Simulation summary

monoclinic HfO2(001) after fluorination, with 7.6 F atoms/nm² in bridge sites, surface Hf atom (bonded to 4 O and 2 F, and to O of the adsorbate; 1.1 Å below the adsorbate-free surface's top heavy atom) beside intact adsorbed N2O, 0.95 nm⁻² coverage by PBEsol ΔSCF on r2SCAN+rVV10 geometries (remark: its lab check passed, but had no case like this; one of several forms of this termination; the surface is metastable, as it has a lower form; its calibration, in a metal, may not carry over; less sure for a transition metal in a compound) => Hf 4f7/2 binding energy (referenced to the vacuum level of the adsorbate-free surface, calibrated to one measured line) 22.35 eV